Calculated properties

12.1 C atoms/nm² at the interface between CsCl-type NiAl(110) and CsCl-type NiAl(110) (bottom-to-top order, close-packed directions parallel) was studied in r²SCAN (remark: an idealized interface), where its net Bader charge per area of the C equals -11.1 e/nm². the C-decorated interface (7.8 C/nm²) between two B20 CoSi(001) crystals (bottom-to-top order, close-packed directions parallel) was studied in r²SCAN (remark: an idealized interface; a lower structure may exist), where its net Bader charge per area of the C equals -4.2 e/nm². Within r²SCAN, the L12 Al3Sc(111)/L12 Al3Sc(111) interface with 8.1 × 10¹⁴ C atoms/cm² (stack given from the bottom upwards, close-packed rows parallel, two leads in alignment) (remark: an idealized interface; a lower structure may exist) is found to have a net Bader charge per area of the C of -25.1 e/nm². the fluorite-type CoSi2(111)/C (11.4 nm⁻²)/CoSi2(111) junction with both leads Si-terminated (stack given from the bottom upwards, close-packed rows parallel, two leads in alignment) was studied in r²SCAN (remark: an idealized interface; a lower structure may exist), where its net Bader charge per area of the C equals -11.3 e/nm². Within r²SCAN, 12.3 C atoms/nm² at the interface between MnP-type NiSi(010) and MnP-type NiSi(010) (bottom-to-top order, close-packed directions parallel) (remark: an idealized interface; a lower structure may exist) is found to have a net Bader charge per area of the C of -11.5 e/nm². Within r²SCAN, the fcc Rh(111)/C/fcc Rh(111) junction with 12.4 C atoms per nm² (order bottom → top, close-packed rows parallel, leads in twin relation) (remark: an idealized interface; a lower structure may exist) is found to have a net Bader charge per area of the C of -7.4 e/nm².